{"formula": "La3Pt3Ni", "sg": "Imm2", "xc": "PET-OMat-S (machine-learned potential)", "volume per atom [Å³/atom]": 23.8}
{"formula": "Sn2MnZr6", "sg": "P-62m, No. 189", "xc": "PET-OMat-S (machine-learned potential)", "volume per atom [Å³/atom]": 21.6}
{"formula": "Ir2ZnGa", "sg": "Cmmm", "xc": "r2SCAN", "volume per atom [Å³/atom]": 13.6}
{"formula": "SnHgCu2Se3S", "sg": "Cm, No. 8", "xc": "r2SCAN", "volume per atom [Å³/atom]": 23.8}
{"formula": "Cu2PtSc4Mg", "sg": "R-3m, No. 166", "xc": "PET-OMat-S (machine-learned potential)", "volume per atom [Å³/atom]": 18.7}
{"formula": "ordered Mg0.5Zn0.5SiP2", "sg": "I-4, No. 82", "xc": "r2SCAN", "volume per atom [Å³/atom]": 19.9}
{"formula": "KTiPSe5", "sg": "C2/m", "xc": "PET-OMAD-S (machine-learned potential)", "volume per atom [Å³/atom]": 27.1}
{"formula": "InPt4", "sg": "I4/m, No. 87", "xc": "r2SCAN", "volume per atom [Å³/atom]": 16.1}